Calculated properties

At the r2SCAN level, BaPd5Si3 [Cmcm, #63] shows a worst-axis resistivity scaling figure of merit ρ_0 × λ of 29.2 ×10⁻¹⁶ Ω m².